Simulation summary

Task: estimate the PET-OMAD-S (machine-learned potential) result for Ca2CuAl7 in P4mm.
Answer: bulk modulus B0 61 GPa

Task: estimate the PBEsol result for Cd5Zn in P-6m2.
Answer: bulk modulus B0 61 GPa

Task: estimate the PET-MAD-S 1.6 (machine-learned potential) result for Pb4SnTe5 in C2/m.
Answer: bulk modulus B0 39 GPa

Q: What does r2SCAN give for MnFeB2 in Imm2?
A: The bulk modulus B0 is 286 GPa.

Task: estimate the r2SCAN result for GaAl5As6 in Pmm2.
Answer: bulk modulus B0 76 GPa

Task: estimate the PET-OMat-S (machine-learned potential) result for Ta5NbC4 in P4/m.
Answer: bulk modulus B0 266 GPa

Task: estimate the PBEsol result for V4CN3 in P2/m.
Answer: bulk modulus B0 344 GPa

Task: estimate the PBEsol result for YSc5N6 in P-3m1.
Answer: bulk modulus B0 204 GPa

Task: estimate the rigid-ion Morse (force field) result for Ba3TiSn2O9 in P-3m1.
Answer: bulk modulus B0 157 GPa

Task: estimate the PET-OMat-S (machine-learned potential) result for KAgSnCl6 in P312.
Answer: bulk modulus B0 13 GPa

Task: estimate the r2SCAN result for Sr2MgCd3In2Sn2 in C2.
Answer: bulk modulus B0 45 GPa

Task: estimate the PET-OMat-S (machine-learned potential) result for Zr2Ir3Al2 in R-3m.
Answer: bulk modulus B0 167 GPa

Q: What does PET-MAD-S 1.6 (machine-learned potential) give for W2Ru6AlGa3 in I4mm?
A: The bulk modulus B0 is 210 GPa.

Q: What does r2SCAN+D3(BJ) give for PtTiTe3S in P3m1?
A: The bulk modulus B0 is 37 GPa.

Q: What does PBEsol give for CaNi4S6O2 in R-3m?
A: The bulk modulus B0 is 54 GPa.

Task: estimate the HSE06 result for Ag7Si in Fm-3m.
Answer: bulk modulus B0 93 GPa

Task: estimate the LDA result for NbCoCuAl in F-43m.
Answer: bulk modulus B0 208 GPa

Q: What does PBEsol give for Sc2TeSe3 in P-4m2?
A: The bulk modulus B0 is 81 GPa.

Task: estimate the LDA result for SrIn5 in F-43m.
Answer: bulk modulus B0 43 GPa

Q: What does PBEsol give for Hf2Pt3Al in R-3m?
A: The bulk modulus B0 is 213 GPa.

Task: estimate the PET-OMat-S (machine-learned potential) result for HfMoSn2S8 in C2/m.
Answer: bulk modulus B0 33 GPa

Task: estimate the PBEsol result for Ca3SeC3 in P-6m2.
Answer: bulk modulus B0 64 GPa

Q: What does PBEsol give for HfZrNi2 in Amm2?
A: The bulk modulus B0 is 158 GPa.

Q: What does PET-OMat-S (machine-learned potential) give for MgCu2GeTe4 in I-42m?
A: The bulk modulus B0 is 46 GPa.